Simulation summary

crystal & functional & result \\
\hline
orthorhombic praseodymium scandate (100)/tetragonal copper indium sulfide (110) interface & r2SCAN+rVV10 & interfacial work of separation 1.11 J/m^2; closest atomic contact across the interface 2.19 Å; dipole potential step across the interface -0.865 eV \\
cubic germanium(111)/cubic zirconia(111) interface & r2SCAN+rVV10 & interfacial work of separation 0.768 J/m^2; closest atomic contact across the interface 1.92 Å; dipole potential step across the interface 1.04 eV \\
Pm-3m PrHg(110) on Fm-3m TaN(100), fit 2 & r2SCAN+rVV10 & interfacial work of separation 2.00 J/m^2; closest atomic contact across the interface 2.52 Å; Φ(PrHg) − Φ(TaN) 0.278 eV \\
I4/mcm Ni2B(110) on Fm-3m VN(100) & r2SCAN+rVV10 & interfacial work of separation 2.77 J/m^2; closest atomic contact across the interface 1.89 Å; Φ(Ni₂B) − Φ(VN) 1.07 eV \\
cubic potassium hexafluorosilicate (111)/gallium selenide (0001) [P6₃/mmc] interface & r2SCAN+rVV10 & interfacial work of separation 0.185 J/m^2; closest atomic contact across the interface 3.29 Å; dipole potential step across the interface -0.174 eV \\
rhombohedral HgIn(112̄0)/tetragonal tungsten disilicide (001) interface & r2SCAN+rVV10 & interfacial work of separation 1.67 J/m^2; closest atomic contact across the interface 2.58 Å; Φ(HgIn) − Φ(WSi₂) -0.620 eV \\
P21/c ZrO2(110) on I41/amd NbBO4(110) & r2SCAN+rVV10 & interfacial work of separation 1.18 J/m^2; closest atomic contact across the interface 1.77 Å; dipole potential step across the interface -0.894 eV \\
Fe(110) on MoN-ended MoN(11−20) (δ-MoN structure) & r2SCAN+rVV10 & interfacial work of separation 3.89 J/m^2; work of adhesion (limited to the metal's work of cohesion) 3.89 J/m^2; θc 68.2 degrees; equilibrium interfacial distance d0 1.74 Å \\
rhombohedral Bi₄Se₃(0001)/cubic diiridium phosphide (111) interface & r2SCAN+rVV10 & interfacial work of separation 1.41 J/m^2; closest atomic contact across the interface 2.42 Å; Φ(Bi₄Se₃) − Φ(Ir₂P) 0.326 eV \\
Fm-3m HfN(100) on Im-3m W(100), fit 2 & r2SCAN+rVV10 & interfacial work of separation 3.19 J/m^2; closest atomic contact across the interface 2.49 Å; Φ(HfN) − Φ(W) -2.07 eV \\
hexagonal molybdenum diselenide (0001)/orthorhombic germanium selenide (100) interface & r2SCAN+rVV10 & interfacial work of separation 0.389 J/m^2; closest atomic contact across the interface 3.45 Å; dipole potential step across the interface 0.0285 eV \\
hexagonal silver aluminate (101̄0)/titanium dioxide (100) [P4₂/mnm] interface & r2SCAN+rVV10 & interfacial work of separation 0.306 J/m^2; closest atomic contact across the interface 2.48 Å; dipole potential step across the interface -0.132 eV \\